Calculated properties

rhombohedral AlTa2C (space group R3m), (11-20) surface plane, 9.2 Å thin film
functional: DFT-HSE06
work function: 3.7 eV

trigonal PtZr6Sb2 (space group P31m), indium dopant on an antimony site, on 1 of 12 sublattice sites
functional: MS-B86bl
density of states within about 0.4 eV of the Fermi level: 0.772 states/eV per atom

In3GaSe3S, neutral Se-on-S antisite in a sheet, 32-atom cell
functional: DFT-HSE06
height between the outermost atoms: 5.352 Å
mean outward shift of the defect site's first shell of neighbours: 0.030 Å
largest shift of a host atom: 0.048 Å

trigonal Pt3HfMg2 (space group P-3m1), (10-10) surface plane, 3.9 Å thin film
functional: DFT-HSE06
work function: 3.6 eV

triclinic LiCN4H2O (space group P-1), atomically thin sheet, 2 monolayers
functional: rVV10
ionization energy: 5.9 eV

CaZnSiGeN4 (space group I-4)
functional: PBE0
volume: 12 Å³/atom

LaTi15Ni8 (space group Imm2)
functional: optPBE-vdW
density of states within about 0.4 eV of the Fermi level: 1.524 states/eV per atom

Y5AgZn2 (space group Fmmm), neutral Zn-on-Ag antisite, 32-atom cell, from the pure elements
functional: DFT-PBEsol
formation energy: 0.0 eV

hexagonal Ni2Fe (space group P-62m), neutral vacant iron site (site 2 of 2), 27-atom supercell
functional: DFT-HSE06
remark: doubtful: the cells may be in different spin or electronic states, so their differences needn't come from the stated change
density of states within about 0.4 eV of the Fermi level: 0.261 states/eV per atom
spin polarisation near the Fermi level: -9.03 %
net spin moment of the cell: 38.85 μB
largest spin moment on one atom: 3.461 μB

cubic SnNiBa (space group P213), (001) surface plane, 13.7 Å thin film
functional: MGGAC
theoretical band gap: 0.0 eV

omega-phase Ti, substitutional silver (14-fold site), on 1 of 36 sublattice sites
functional: r2SCAN+SOC
remark: doubtful: the average over energy may be far from the value at the Fermi level itself, and can even change the other way
density of states within about 0.4 eV of the Fermi level: 1.048 states/eV per atom

MgZnSn2As4 (space group I-4), Bi substituting for Mg, 1 in 5
functional: DFT-r2SCAN
substitution energy: 3.1 eV

tetragonal Zn5TiHf4 (space group P4/mmm), (110) surface plane, 9.1 Å thin film
functional: r2SCAN+SOC
remark: doubtful: it includes the strain energy of another functional's geometry
surface energy: 2.0 J/m2

rhombohedral MoSc3O6 (space group R-3)
functional: DD-RSH-CAM
theoretical widest gap near the Fermi level: 3.864 eV
theoretical gap between filled and empty levels: 3.864 eV
largest spin moment on one atom: 1.982 μB

LaScPd2Ga2 (space group P-3m1)
functional: PET-MAD-S 1.6 (machine-learned potential)
formation energy: -0.9 eV/atom

tetragonal MnSc2Ge2 (space group P4/mbm), (100) surface plane, 13.0 Å thin film
functional: DFT-HSE06
remark: not the ground state
theoretical band gap: 0.0 eV

tetragonal Al2CuAgS4 (space group I-42m)
functional: DFT-r2SCAN
lattice constant a: 5.307 Å
lattice constant c: 11.19 Å
density: 3.726 g/cm³
mean distance to the nearest neighbour: 2.312 Å
shortest distance between two atoms: 2.279 Å

ScPdAuAg (space group I-4m2)
functional: DFT-r2SCAN
lattice constant a: 4.066 Å
lattice constant c: 8.223 Å
density: 11.15 g/cm³
mean distance to the nearest neighbour: 2.875 Å
shortest distance between two atoms: 2.875 Å

C2HO2 (space group P21/m), Br substituting for O (site 4 of 4), 1 in 16
functional: r2SCAN+D3(BJ)
lattice constant a: 6.209 Å
lattice constant b: 5.452 Å
lattice constant c: 6.090 Å
mean distance from the doped site to its nearest neighbour: 1.833 Å
change in volume per atom: 9.215 %

CdHgSSe (space group P3m1), (11-20) surface, 10.6 Å film
functional: PET-OMat-S+D3(BJ) (machine-learned potential)
surface energy: 0.4 J/m2

trigonal AlGa5P5As (space group P3m1), nitrogen dopant on a phosphorus site (site 1 of 5), on 1 of 15 sublattice sites
functional: PBEsol+D3
remark: doubtful: it includes the strain energy of another functional's geometry
substitution energy: 0.7 eV

monoclinic AgGe2As3 (space group Cc), (010) surface plane, 18.3 Å thin film
functional: vdW-DF-cx
remark: doubtful: it includes the strain energy of another functional's geometry
surface energy: 0.7 J/m2

CuMnBiSe3 (space group P21/m), (100) surface, 15.1 Å film
functional: DFT-HSE06
remark: not the ground state
surface energy: 0.1 J/m2

rhombohedral SnRaF6 (space group R-3), (11-20) surface plane, 11.3 Å thin film
functional: HISS+SOC
theoretical smallest direct gap: 8.628 eV

tetragonal TiZr2Hf2N5 (space group I4mm), (110) surface plane, 9.0 Å thin film
functional: vdW-DF3-opt1
remark: doubtful: it includes the strain energy of another functional's geometry
surface energy: 1.8 J/m2

monoclinic Ag2CO3
functional: optB88-vdW
theoretical widest gap near the Fermi level: 0.567 eV
theoretical gap between filled and empty levels: 0.567 eV
experiment: band gap = 2.5 eV (monoclinic)

Mg2Sc2Co (space group I4/mmm), (101) surface, 12.3 Å film
functional: DFT-PBEsol
theoretical band gap: 0.0 eV

tetragonal Mo3VTa2 (space group P4/mmm), (101) surface plane, 11.9 Å thin film
functional: PET-MAD-S 1.6 (machine-learned potential)
surface energy: 3.2 J/m2

orthorhombic Bi4YLa3 (space group Cmmm)
functional: DFT-r2SCAN
density: 7.832 g/cm³
mean distance to the nearest neighbour: 3.261 Å
lattice constant a: 9.299 Å
lattice constant b: 13.15 Å
lattice constant c: 4.652 Å
mean distance from Bi to its 6 nearest neighbours: 3.289 Å

CsCl-type InPd, molybdenum dopant on a palladium site, on 1 of 16 sublattice sites
functional: PET-OMat-S (machine-learned potential)
substitution energy: 2.2 eV

tetragonal Pt12ScMg3 (space group P4/mmm), neutral vacant platinum site (site 2 of 5), 32-atom supercell
functional: DFT-PBEsol
density of states within about 0.4 eV of the Fermi level: 0.754 states/eV per atom

hexagonal GaCuAg (space group P-6m2), germanium dopant on a gallium site, on 1 of 12 sublattice sites
functional: DFT-PBEsol
substitution energy: 0.5 eV